AgCd2InS4 (silver cadmium indium sulfide) [Cm, #8] by r2SCAN+rVV10 => theoretical density 4.85 g/cc, E_hull (compound itself excluded from the hull) 27 meV atom⁻¹, cohesive energy (E_coh) 3.24 eV atom⁻¹
AgIn3P2Te2(001) surface [P-4m2, #115] by HSE06, as a correction to r2SCAN+rVV10 => HSE06 ionisation potential (IP) 5.00 eV, HSE06 electron affinity 4.28 eV